| crystal | case | method | remark | result |
|---|---|---|---|---|
| interstitial B at the Σ3 (112)[1-10] STGB in CsCl-structured RuAl | GB solute coverage = 4.59 atoms nm⁻² | LAK + Landauer transport | the same calculation in r2SCAN missed its lab check on pure metals' clean boundaries; may not be converged | added area-specific resistance vs. the undoped boundary 0.871 fΩ m²; specific resistance 1.57 fΩ m²; mean electron reflectivity 68.1 %; Landauer–Büttiker conductance per unit area 0.4346 ×10¹⁵ S/m² |
| Ag solutes at the coherent Σ3 (112) twin, tilt axis [1-10], in bcc Mo | substitutional at Mo site, 1.37 solute atoms/nm² | PBEsol + Landauer transport | the same calculation in r2SCAN missed its lab check on pure metals' clean boundaries; may not be converged | added area-specific resistance vs. the undoped boundary 0.065 fΩ m²; specific resistance 0.713 fΩ m²; mean electron reflectivity 47.0 %; Landauer–Büttiker conductance per unit area 0.6581 ×10¹⁵ S/m² |
| Mg at the Σ11 STGB (boundary plane (113), tilt axis [1-10]) in fcc Ir | substitutional at Ir site, 8.16 solute atoms/nm² | PBEsol + SOC + Landauer transport | the same calculation in r2SCAN missed its lab check on pure metals' clean boundaries; may not be converged | added area-specific resistance vs. the undoped boundary 0.614 fΩ m²; specific resistance 0.942 fΩ m²; mean electron reflectivity 64.6 %; Landauer–Büttiker conductance per unit area 0.6860 ×10¹⁵ S/m² |
| N impurity in the coherent twin boundary (Σ3 [1-10](111) symmetric tilt) of FCC Cu | at interstitial sites, 6.02 atoms nm⁻² of solute | r2SCAN + Landauer transport | this method missed its lab check on pure metals' clean boundaries; may not be converged | added area-specific resistance vs. the undoped boundary 0.937 fΩ m²; specific resistance 0.962 fΩ m²; mean electron reflectivity 51.8 %; Landauer–Büttiker conductance per unit area 0.5384 ×10¹⁵ S/m² |
| P at the (10-11)[1-210] symmetric tilt grain boundary in hcp Ru | substituting for Ru, 1.52 solute atoms per nm² | LAK + Landauer transport | the same calculation in r2SCAN missed its lab check on pure metals' clean boundaries; may not be converged | added area-specific resistance vs. the undoped boundary 0.177 fΩ m²; specific resistance 0.465 fΩ m²; mean electron reflectivity 43.1 %; Landauer–Büttiker conductance per unit area 0.9264 ×10¹⁵ S/m² |
| B-doped Σ9 (221)[1-10] symmetric tilt grain boundary in fcc Rh | at interstitial sites, 2.31 atoms nm⁻² of solute | PBEsol + Landauer transport | the same calculation in r2SCAN missed its lab check on pure metals' clean boundaries; may not be converged | added area-specific resistance vs. the undoped boundary 0.033 fΩ m²; specific resistance 0.441 fΩ m²; mean electron reflectivity 49.7 %; Landauer–Büttiker conductance per unit area 1.128 ×10¹⁵ S/m² |
| Al substituting for Cu at the asymmetric 37° grain boundary (-4 -3 5)/(-1 0 1) in θ-CuAl2 | areal antisite concentration of 3.47 nm⁻², lowest-energy geometry obtained | r2SCAN + Landauer transport | this method missed its lab check on pure metals' clean boundaries; includes any change in the boundary's own structure | added area-specific resistance vs. the undoped boundary -0.065 fΩ m² |
| Mg_Ni at the Σ5(310)[001] STGB in NiAl (CsCl structure) | GB solute coverage = 1.29 atoms nm⁻² | LAK + Landauer transport | the same calculation in r2SCAN missed its lab check on pure metals' clean boundaries; may not be converged | added area-specific resistance vs. the undoped boundary 0.093 fΩ m²; specific resistance 0.688 fΩ m²; mean electron reflectivity 40.7 %; Landauer–Büttiker conductance per unit area 0.5920 ×10¹⁵ S/m² |
| Ru substituting for Sc at the Σ5 (210)[001] symmetric tilt grain boundary in L12 Al3Sc | 2.68 solute atoms per nm² | PBEsol + Landauer transport | the same calculation in r2SCAN missed its lab check on pure metals' clean boundaries; may not be converged | added area-specific resistance vs. the undoped boundary 0.45 fΩ m²; specific resistance 1.93 fΩ m²; mean electron reflectivity 52.8 %; Landauer–Büttiker conductance per unit area 0.2732 ×10¹⁵ S/m² |
| fluorite CoSi2 Σ11 (113)[1-10] symmetric tilt boundary with Ti replacing Co | GB solute coverage = 1.07 atoms nm⁻² | LAK + Landauer transport | the same calculation in r2SCAN missed its lab check on pure metals' clean boundaries; may not be converged | added area-specific resistance vs. the undoped boundary -0.17 fΩ m²; specific resistance 1.89 fΩ m²; mean electron reflectivity 60.1 %; Landauer–Büttiker conductance per unit area 0.3171 ×10¹⁵ S/m² |
| phosphorus at a Σ7 (321)[-111] symmetrical tilt grain boundary in body-centered cubic tungsten | at interstitial sites, 5.32 atoms nm⁻² of solute | PBEsol + Landauer transport | the same calculation in r2SCAN missed its lab check on pure metals' clean boundaries; may not be converged | added area-specific resistance vs. the undoped boundary 0.61 fΩ m²; specific resistance 1.72 fΩ m²; mean electron reflectivity 61.1 %; Landauer–Büttiker conductance per unit area 0.3559 ×10¹⁵ S/m² |